According to DFT (PBE), ordered AlP0.5As0.5 (space group R3m) has a C13 of 37.31 GPa, a C33 of 149.4 GPa, a C44 of 38.27 GPa, a Poisson's ratio from the Hill-averaged bulk and shear moduli of 0.257, a Vickers hardness HV from an empirical formula of 6.544 GPa and an isotropic aggregate VP of 6.649 km/s.

According to GFN1-xTB (tight binding), WMoS2Se2 (space group P-6m2) (remark: doubtful: it relaxed to a cell whose proportions differ from the given one's by over 8%) has a C13 of 10.70 GPa, a C33 of 90.35 GPa and a C44 of 11.98 GPa.

According to DFT-LDA, HfWN2 (space group P-6m2) has a C13 of 185.7 GPa, a C33 of 694.4 GPa, a C44 of 219.7 GPa, a Poisson's ratio from the Hill-averaged bulk and shear moduli of 0.237, an isotropic aggregate VP of 6.469 km/s and a speed of sound (shear waves, polycrystal) of 3.796 km/s.

At the DFT (PBEsol) level, Cd2MgTe3 (space group I-4m2) shows a C13 of 34.21 GPa, a C33 of 49.30 GPa, a C44 of 18.27 GPa, a Poisson's ratio from the Hill-averaged bulk and shear moduli of 0.351, an isotropic aggregate VP of 3.332 km/s and a speed of sound (shear waves, polycrystal) of 1.597 km/s.